Computed values

DFT (r2SCAN) gives a P substitutional on S in tetragonal WCs2SBr5 in I4mm (1-in-4 replacement) a substitution energy of 1.40 eV.

SevenNet-0 (machine-learned potential) predicts that a Co substitutional on Fe in tetragonal Al3FeSi2 in I4cm (1-in-4 replacement) has a substitution energy of 0.14 eV.

PET-OMat-S (machine-learned potential) predicts that a La substitutional on Np in monoclinic Ni2Np in C2/m (1-in-12 replacement) (remark: doubtful) has a substitution energy of -0.10 eV.

hybrid DFT (HSE06) predicts that a Ga substitutional on B (9-fold site) in monoclinic Pd5Ba2B4 in C2/m (1-in-12 replacement) (remark: doubtful: it includes the strain energy of another functional's geometry) has a substitution energy of 0.78 eV.

DFT (PBEsol) gives a Nb substitutional on Ti in L12 Al3Ti (1-in-8 replacement) a substitution energy of 0.43 eV.

SOGGA gives an In substitutional on Zn (4-fold site) in tetragonal AlZn3Ca in I4mm (1-in-15 replacement) (remark: doubtful: it includes the strain energy of another functional's geometry) a substitution energy of -0.13 eV.

hybrid DFT (HSE06) gives an In substitutional on Pb (next to 3 Se) in triclinic CdPbSeTe in P1 (1-in-9 replacement) (remark: doubtful: it includes the strain energy of another functional's geometry) a substitution energy of 0.47 eV.

MACE-MPA-0 (machine-learned potential) gives Pb substituting for Sn in Ag6SnSb in P4/mmm (1 in 4) a substitution energy of 0.33 eV.

DFT (PBEsol) gives Ga substituting for Zn (next to 2 S and 2 Se) in Cd2Zn3S2Se3 in Imm2 (1 in 9) a substitution energy of 1.28 eV.

PET-OMat-S (machine-learned potential) predicts that an Al substitutional on Ga in tetragonal GaMnGe in P4/nmm (1-in-8 replacement) has a substitution energy of -0.25 eV.

DFT (PBEsol) predicts that an Al substitutional on Ta in LiNbO3-type TaLiO3 (1-in-8 replacement) (remark: doubtful: two programs disagree under PBEsol) has a substitution energy of 5.45 eV.

PET-MAD-S 1.6 (machine-learned potential) gives a Tl substitutional on Hg in tetragonal HgAg2GeTe4 in I-4 (1-in-4 replacement) a substitution energy of 0.09 eV.

PET-OMat-S (machine-learned potential) gives a Nb substitutional on Ti in orthorhombic TiHf2GeO8 in Pmmm (1-in-4 replacement) a substitution energy of 1.11 eV.

hybrid DFT (HSE06) predicts that a Sr substitutional on Ca in tetragonal Zn4PdCa2Si3 in P-4m2 (1-in-8 replacement) has a substitution energy of 0.00 eV.

DFT (PBEsol) gives a Rb substitutional on Ba in rhombohedral TiBaO3 (1-in-9 replacement) a substitution energy of 4.84 eV.

DFT (PBEsol) gives a Bi substitutional on Si in trigonal TaSi2 in P3_212 (1-in-18 replacement) a substitution energy of 3.27 eV.

r2SCAN+rVV10 predicts that an Al substitutional on Nb in rocksalt NbC in Fm-3m (1-in-27 replacement) (remark: doubtful) has a substitution energy of 1.66 eV.

hybrid DFT (HSE06) predicts that a Lu substitutional on Y (next to 3 S, 1 Se and 2 Si) in monoclinic Y4SiSeS2 in P2/m (1-in-16 replacement) has a substitution energy of 0.32 eV.

DFT (LDA) gives a Ga substitutional on Sn in orthorhombic ordered PbSnSe1.5Te0.5 in Pmmm (1-in-8 replacement) (remark: doubtful: it includes the strain energy of another functional's geometry) a substitution energy of 0.46 eV.

DFT (r2SCAN) predicts that an In substitutional on Pd in antiperovskite PdCo3N (1-in-8 replacement) has a substitution energy of 0.27 eV.

hybrid DFT (HSE06) predicts that V substituting for Ti in Ba2ZrTiO6 in Fm-3m (1 in 4) (remark: doubtful: it includes the strain energy of another functional's geometry) has a substitution energy of 2.14 eV.

DFT (r2SCAN) predicts that Al substituting for Sn in SnSi2Ge3 in P21 (1 in 4) (remark: doubtful) has a substitution energy of 0.05 eV.

hybrid DFT (HSE06) gives an Au substitutional on Pd in tetragonal PdRhFe2 in P4/mmm (1-in-8 replacement) (remark: doubtful: it includes the strain energy of another functional's geometry) a substitution energy of 0.58 eV.

DFT (PBEsol) gives a Pt substitutional on Fe in cubic Co4FeZr in F-43m (1-in-4 replacement) a substitution energy of -1.09 eV.

DFT (PBEsol) predicts that Ni substituting for Cu in AuCu3 in P63/mmc (1 in 18) (remark: doubtful) has a substitution energy of 0.09 eV.

BLYP gives an In substitutional on Cd (site 2 of 3) in monoclinic ordered Cd0.5Zn0.5Te in C2 (1-in-9 replacement) (remark: doubtful: it includes the strain energy of another functional's geometry) a substitution energy of 0.75 eV.

DFT (r2SCAN) gives a Bi substitutional on Zr (next to 3 C and 3 N) in monoclinic Zr2Hf5C3N4 in Cm (1-in-6 replacement) a substitution energy of 7.25 eV.

PET-OMat-S+D3(BJ) (machine-learned potential) predicts that Cl substituting for S in Zn3SSe2 in Cc (1 in 6) has a substitution energy of 0.54 eV.

HSE06+D3(BJ) predicts that a Nb substitutional on W in hexagonal ordered TaW0.5Mo0.5S4 in P-6m2 (1-in-4 replacement) (remark: doubtful: it includes the strain energy of another functional's geometry) has a substitution energy of -0.88 eV.

DFT (PBEsol) gives a Nb substitutional on vanadium in cubic MnMoWV in F-43m (1-in-8 replacement) a substitution energy of 0.31 eV.

DFT (LDA) predicts that Zn substituting for Hf in 1T-HfS2 in P-3m1 (1 in 9) (remark: doubtful: it includes the strain energy of another functional's geometry) has a substitution energy of 5.65 eV.

DFT (r2SCAN) gives a Cl substitutional on Se in a sheet of TeSe2 (1-in-24 replacement) (remark: doubtful: it includes the strain energy of another functional's geometry) a substitution energy of -0.24 eV.